Task: estimate the r²SCAN+rVV10 result for HfO₂ in space group Pca2₁ (No. 29) (in-plane lattice fixed to the polar phase's (001) plane at -3% biaxial strain, most stable orientation of this phase) (remark: not checked against measurements).
Answer: ΔE vs. polar Pca21 film -67.8 meV per formula unit

Task: estimate the PBEsol result for antipolar orthorhombic (Pbca) ZrO₂ doped with 6.25 cat.% Sc, charge-compensated by oxygen vacancies on 1.56% of the O sites (in-plane cell vectors of the polar phase's (111) plane scaled by 0% biaxial strain, own orientation of lowest energy, one special quasi-random Zr₃₀Sc₂O₆₃ cell) (remark: not checked against measurements).
Answer: ΔE vs. polar Pca21 film -7.8 meV per formula unit

Q: What does r²SCAN give for Hf₀.₅Zr₀.₅O₂ with the monoclinic P21/c crystal structure (in-plane cell vectors of the polar phase's (001) plane scaled by -1% biaxial strain, own orientation of lowest energy, one special quasi-random Hf₁₆Zr₁₆O₆₄ cell) (remark: not checked against measurements)?
A: The ΔE vs. polar Pca21 film is -46.6 meV per formula unit.

Q: What does r²SCAN+rVV10 give for monoclinic Hf₀.₅Zr₀.₅O₂, space group P21/c, doped with scandium (6.25% of cation sites) and containing 1.56% compensating oxygen vacancies (in-plane cell vectors of the polar phase's (111) plane scaled by +2% biaxial strain, own orientation of lowest energy, one special quasi-random Hf₁₅Zr₁₅Sc₂O₆₃ cell) (remark: not checked against measurements)?
A: The ΔE vs. polar Pca21 film is -8.8 meV per formula unit.